Computed values

| Compound | Space group | Method | Result |
|---|---|---|---|
| Ti3Ta2Co2 | C2/m, monoclinic | DFT (r2SCAN) | mean Ti Bader volume 11.2 Å3; mean Ta Bader volume 19.5 Å3; mean Co Bader volume 17.3 Å3 |
| Ti6Pb2O | P-3m1 | DFT (r2SCAN) | mean Ti Bader volume 13.4 Å3; mean Pb Bader volume 29.5 Å3; mean O Bader volume 10.1 Å3 |
| Y5RuPd4 | P4/mmm, tetragonal | DFT (r2SCAN) | mean Y Bader volume 15.3 Å3; mean Ru Bader volume 26.5 Å3; mean Pd Bader volume 26.8 Å3 |
| Ta5P4 | I4/m | DFT (r2SCAN) | mean Ta Bader volume 14.3 Å3; mean P Bader volume 21.5 Å3 |
| MoPd4Pt | P2/m, monoclinic | DFT (r2SCAN) | mean Mo Bader volume 13.2 Å3; mean Pd Bader volume 15.0 Å3; mean Pt Bader volume 16.8 Å3 |
| Pm2UO6 | Immm, orthorhombic | DFT (r2SCAN) | mean Pm Bader volume 15.1 Å3; mean U Bader volume 13.9 Å3; mean O Bader volume 12.7 Å3 |
| Fe3NiRh2 | Cmmm | DFT (r2SCAN) | mean Fe Bader volume 10.6 Å3; mean Ni Bader volume 12.6 Å3; mean Rh Bader volume 16.3 Å3 |
| La3MgNi8 | R3m, rhombohedral | DFT (r2SCAN) | mean La Bader volume 19.5 Å3; mean Mg Bader volume 6.3 Å3; mean Ni Bader volume 15.1 Å3 |
| Al2O3 (aluminum(III) oxide) | Pbca, orthorhombic | DFT (r2SCAN) | mean Al Bader volume 3.2 Å3; mean O Bader volume 11.9 Å3 |
| Sc2CoCu | P4/mmm, tetragonal | DFT (r2SCAN) | mean Sc Bader volume 11.2 Å3; mean Co Bader volume 21.1 Å3; mean Cu Bader volume 21.7 Å3 |
| HgBHS | R3m | r2SCAN+rVV10 | mean Hg Bader volume 28.2 Å3; mean B Bader volume 3.6 Å3; mean H Bader volume 9.5 Å3; mean S Bader volume 22.1 Å3 |
| CoGe | C2/m | DFT (r2SCAN) | mean Co Bader volume 11.3 Å3; mean Ge Bader volume 13.1 Å3 |